First-principles data

Pb2Ni3S2 (#166); DFT-r2SCAN; unscreened Drude plasma energy: 2.04 eV; smallest principal Drude plasma energy ħω_p: 1.91 eV; solar absorptance α_s (opaque): 48 %; visible transmittance T_vis at a film thickness of 10 nm: 25 %; average interband ε₂ between 800 and 2500 nm: 31
NdKSiS4 (#4); r2SCAN+rVV10; Bader partial charge averaged over K sites: 0.85 e; Bader partial charge averaged over Nd sites: 1.99 e; Bader partial charge averaged over Si sites: 2.71 e; Bader partial charge averaged over S sites: -1.39 e
RbYCu2Sb2 (P-3m1); r2SCAN+rVV10; Fermi-level DOS including spin-orbit effects: 0.18 per eV per atom
Co2Te3Se (C2/m); r2SCAN+rVV10; R(450 nm): 51 %; R(550 nm): 53 %; R(633 nm): 51 %; R(650 nm): 50 %
BiMg5 (#155); DFT-r2SCAN; average Bader volume of Mg: 18.0 Å3; average Bader volume of Bi: 53.2 Å3
NbCrP (Pnma); DFT-r2SCAN; stiffness matrix element C11: 384 GPa; stiffness matrix element C12: 162 GPa; stiffness matrix element C13: 106 GPa; stiffness matrix element C22: 349 GPa; stiffness matrix element C23: 141 GPa; stiffness matrix element C33: 372 GPa
MnMoHf (#74); DFT-r2SCAN; net magnetic moment μ: 0.00 μ_B/atom
Cs2KPuI6 (Fm-3m); DFT-HSE06; computed band gap E_g: 3.10 eV
Ir2Y5O12 (#12); DFT-r2SCAN; net magnetic moment μ: 0.00 μ_B/atom
TaICl3 (Immm); r2SCAN+rVV10; magnitude of the I quadrupole coupling constant: 710 MHz; maximum iodine nuclear quadrupole resonance (NQR) frequency: 209 MHz
Ga3Au4La (#123); DFT-r2SCAN; computed electronic band gap E_g with SOC included: 0.00 eV
LaNi2RuB (P4/mmm); DFT-r2SCAN; formation energy from the elements: -0.31 eV per atom
Sr2OBrCl (#12); r2SCAN+rVV10 shifted to the HSE06 gap; refractive index at 589 nm in a direction 14° from the a axis: 1.76; refractive index along the b axis at 589 nm: 1.77; refractive index (589 nm, 53° from c): 1.80
BaNiUS3 (Cmcm); DFT-r2SCAN; V_zz at the Ba nucleus: -4.84 ×10²¹ V/m²; electric field gradient asymmetry η at the barium nucleus: 0.38; magnitude of the Ba quadrupole coupling constant: 27.6 MHz; maximum barium nuclear quadrupole resonance (NQR) frequency: 14.2 MHz; V_zz at the Ni nucleus: -1.05 ×10²¹ V/m²; electric field gradient asymmetry η at the nickel nucleus: 0.67
C16H18ClNO2 (#4); r2SCAN + SOC; spin splitting of the valence band: 1 meV; spin-orbit-induced spin splitting in the conduction band: 0.00 meV
Ba3SeS2 (#15); r2SCAN+rVV10 shifted to the HSE06 gap; direct absorption edge (α = 1 μm⁻¹): 3.13 eV; computed energy difference ΔE (absorption onset minus band gap): 0.17 eV; direct absorption edge (α = 10 μm⁻¹): 3.44 eV; α_direct at λ = 589 nm: 0.00 per μm; ideal solar conversion efficiency of a 0.5 micron thick PV cell without phonon-assisted absorption: 3.0 %
Co9S8 (#225); DFT-HSE06; largest magnitude of the magnetisation integrated over one Co-centred atomic sphere: 1.46 Bohr magnetons
Ca4RhCu (C2/c); DFT-r2SCAN (remark: metallic, and in good metals electrons carry most of the heat); bulk/shear modulus ratio: 2.29; longitudinal speed of sound: 3.94 km/s; transverse elastic wave velocity v_t: 2.07 km/s; mean sound speed: 2.31 km/s; Debye temperature (Θ_D): 227 K; minimum phonon thermal conductivity: 0.49 W/mK
Hf2ZrMo (P4/mmm); DFT-r2SCAN; R(450 nm): 43 %; R(550 nm): 49 %; R(633 nm): 55 %; R(650 nm): 55 %
MoNd2Te4O14 (#2); DFT-r2SCAN; conduction-band effective mass: 2.20 mₑ
HoScS3 (Pnma); DFT-r2SCAN; hole effective mass along the b axis: 0.29 mₑ; c-axis hole mass m_h,c: 1.4 mₑ; hole effective mass along a: 2.1 mₑ
Rh2Ca3Si4 (#12); DFT-r2SCAN; ω_p: 3.22 eV; √⟨v_F²⟩: 4.40 ×10⁵ m/s; ρλ: 22.4 ×10⁻¹⁶ Ω m²; lowest plasma frequency ω_p: 1.82 eV; largest intraband plasma frequency: 4.20 eV; product of bulk resistivity and mean free path (ρ_0λ) along the optimal axis: 13.7 ×10⁻¹⁶ Ω m²
PtLa4Te3 (#65); r2SCAN+rVV10; interband ε_2 at 0.5 eV: 35; interband ε_2 at 0.75 eV: 21; interband ε_2 at 1 eV: 10; interband ε_2 at 1.25 eV: 7.7; interband ε_2 at 1.5 eV: 7.9; interband ε_2 at 2 eV: 3.8
Fr3NaCl4 (Amm2); r2SCAN+rVV10; distance between the nearest sodium and chlorine atoms: 2.65 Å; distance between the nearest francium and chlorine atoms: 3.46 Å